Calculated properties

[HSE06 hybrid DFT] hexagonal La2O3 [P-3m1], Al on La's site next to N on O's site, charge +2, spin 1/2, on the O site with 4 La at a mean 2.39 Å, about C1 symmetry, nucleus: O with 1 N at 1.37 Å and 5 La at 2.70 to 3.11 Å, 1.37 Å from the atom with the most spin: principal component of A(¹⁷O) with the smallest absolute value = 16.0 MHz, ¹⁷O A-tensor eigenvalue of intermediate magnitude = 19.7 MHz, ¹⁷O principal hyperfine coupling constant (largest in magnitude) = -114 MHz, core spin-polarisation contribution to A_iso(¹⁷O) = 35.7 MHz
[HSE06-D3(BJ)//r²SCAN+rVV10] otherwise H-covered diamond(110), reaction Cl* + H* → HCl(g) (recombinative desorption) at two bonded surface atoms (C-Cl and C-H), 1.07 nm² cell (remark: not checked against measurements): net reaction energy to the desorbed, separated products = 2.58 eV, pre-desorption reaction energy (to adsorbed products) = 2.39 eV, ΔE_des of the gaseous product = 0.19 eV
[HSE06 hybrid DFT] monoclinic HfO₂, Os incorporated on the Hf sublattice (OsHf), charge +3, spin 1/2, about C1 symmetry, nucleus: O with 1 Os at 2.16 Å, 3 Hf at 2.19 to 2.29 Å and 1 O at 2.47 Å, 2.16 Å from the atom with the most spin: principal component of A(¹⁷O) with the smallest absolute value = 0.67 MHz, ¹⁷O A-tensor eigenvalue of intermediate magnitude = 2.35 MHz, ¹⁷O principal hyperfine coupling constant (largest in magnitude) = -9.40 MHz, core spin-polarisation contribution to A_iso(¹⁷O) = 1.78 MHz
[PBEsol ΔSCF on HSE06 geometries] amorphous InGaZnO₄ with an amorphous SiO₂ overlayer, O atom (bonded to 1 Si at 1.68 Å and 2 In at 2.11 to 2.29 Å; 2.8 Å from the defect's centre; 0.3 Å into the amorphous SiO2 from the interface) at an O vacancy with added Cl (charge +1; 1.5 Å into the amorphous InGaZnO4 from the interface) in a stack (remark: atoms' shifts narrowly missed their lab check; one small model of the interface; includes this model's interface dipole): oxygen 1s binding energy minus its average over the interior of the amorphous InGaZnO₄ lacking the defect = 1.71 eV, initial-state O 1s CLS vs. the mean line of the defect-free a-InGaZnO₄ interior = 1.20 eV, O 1s CLS, screening part (ref. mean line inside defect-free a-InGaZnO₄) = 0.51 eV
[rev-vdW-DF2] Hf(NH3)Br2 adsorbed on Hf/N-terminated HfN(100): shortest Hf–N bond length between adsorbate and surface = 2.16 angstrom, minimum Hf(ads)-Hf(surf) bond distance = 3.11 angstrom, shortest Br–Hf bond length between adsorbate and surface = 2.78 angstrom, adsorbate Hf–Br bond length = 2.66 angstrom, adsorbate Hf–N bond length = 2.40 angstrom, longest N-H bond length in the adsorbate = 1.03 angstrom
[DD-PBE0 on r²SCAN geometries] Ir atom inserted into amorphous MgSiO₃, in charge state +3, E_F = (E_VBM + E_CBM)/2, averaged over the most favourable site per cell (remark: not checked against measurements; a learned potential made the glass): solution energy referenced to the isolated Ir atom = -1.82 eV
[HSE06 on r²SCAN geometries] non-crystalline In–Ga–Zn oxide with [In]:[Ga]:[Zn] = 2:3:1, In atom (bonded to 6 O; 2.80 Å from the defect) at interstitial H (charge -1; as a hydroxyl; nearest metals In at 2.6 Å, In at 2.7 Å, In at 2.7 Å, In at 2.8 Å and In at 2.9 Å) (remark: such values missed their lab check, which had only other elements; a learned potential made the glass; it may ionize in a larger cell; metals trap two of the electrons, and in HSE06 such forms are almost never as stable as charge +1; includes a lasting rearrangement of the glass): nuclear quadrupole interaction constant C_Q(¹¹⁵In) = 143 MHz
[ωB97M-V//ωB97X-D3(BJ)] the gas-phase dissociation Cr(CO)5(N2)⁺ → Cr(CO)4(N2) + CO⁺ (remark: not checked against measurements; far from the other functionals): reaction energy for dissociation at 0 K = 8.32 eV